At the r2SCAN, from the Fermi surface level, Zr2Co2Ga in P4/mbm, no. 127 shows an average plasma frequency ω_p of 2.77 eV.
At the r2SCAN level, La32N31Se in Pm-3m, no. 221 shows a heat of formation of -1.5 eV atom⁻¹.
According to r2SCAN, the (331) surface of V2WRe in Fm-3m has a work function of 4.4 eV.
At the r2SCAN level, NaZr3N4 in Pm-3m, no. 221 shows a heat of formation of -1.6 eV atom⁻¹.
According to HSE06, CuInMo2O8 in C2/c, no. 15 (carriers: electrons) has a smallest HSE06 direct gap between the first and second conduction bands near the band edge (up to 5 eV) of 0.36 eV.
At the r2SCAN level, H(i) in tetragonal CdP2 shows a binding energy of a single interstitial H atom of -1.42 eV, a relaxation volume Ω_rel of an interstitial hydrogen atom of 13.5 Å3 and a Δμ_tot of the cell upon incorporation of a single H atom of 1 μ_B.
At the HSE06 level, Cs2S3 in Cmc21, no. 36 shows a calculated min. direct gap of 2.47 eV and a calculated SOC-corrected band gap of 2.42 eV.
According to r2SCAN+rVV10, Ni8Zn in Immm, no. 71 has a modulus of elasticity in shear of 102 GPa and an E-modulus of 263 GPa.
According to r2SCAN+rVV10, La3Ni2Cu3 in Cmcm has a heat of formation of -0.2 eV atom⁻¹.
At the r2SCAN+U level, double perovskite Bi2NiMnO6 in P21/c, no. 14 shows a K_0 of 143 GPa.
At the HSE06 level, Sr11(CN2)2N6 in P42/mnm shows a net magnetization of 0.0 μB per atom.
At the r2SCAN+U+rVV10 level, Mn7As10O18Cl8 in P-1, no. 2 shows a crystallographic density D_x of 3.85 g/cm³ and a ΔE vs. competing phases of 10 meV per atom.